| compound | space group | system | theory | remark | result |
|---|---|---|---|---|---|
| Zn4BeS5 | I-4, no. 82 | - | r2SCAN | - | theoretical density 3.89 g/cc; energy above the lowest-energy combination of other phases 9 meV/atom; cohesive energy (E_coh) 3.47 eV atom⁻¹ |
| copper diphosphide (CuP2) | P21/c, no. 14 | - | an optimally tuned hybrid (PBE-based) | - | tuned amount of Fock exchange in the short range 18.2 %; position variance ⟨r²⟩ − ⟨r⟩² of the tuning Wannier function 2.14 Å² |
| Cd3Se2S | Cmc21 | - | r2SCAN+rVV10 | - | net magnetic moment μ 0.00 μ_B/atom |
| ScRuSi | Pnma | (102) surface | r2SCAN | - | γ_surf 1.79 J/m^2 |
| KYTe2 | R-3m, no. 166 | - | r2SCAN+rVV10 | - | volume per atom 35.0 Å³ per atom |
| NdPt2Zn9 (110) | I41/amd, no. 141 | - | r2SCAN | - | γ_surf 1.19 J/m^2 |
| ordered Zr1.5Ti0.5Cu (331) | Fd-3m, no. 227 | - | r2SCAN | - | γ_surf 1.93 J/m^2 |
| CuVO(SeO3)2 | P21/c, no. 14 | - | r2SCAN+U+rVV10 | - | formation enthalpy -1.30 eV atom⁻¹ |
| BaCu2GeS4 | P3121, no. 152 | - | r2SCAN | no self-trapped carrier was found | E_ST(h⁺) 0.00 eV |
| L12 ScAl3 | Pm-3m | (221) surface | r2SCAN+rVV10 | - | γ_surf 1.66 J/m^2 |
| ThOsB4 | Cmmm, no. 65 | NSP calculation | r2SCAN+rVV10 | - | theoretical density 11.74 g/cc; cohesive energy (E_coh) 7.26 eV atom⁻¹; N(E_F) 0.234 per eV per atom |
| Sc16Co24Ir7As | C2/m | - | r2SCAN | - | bulk modulus B_0 153 GPa |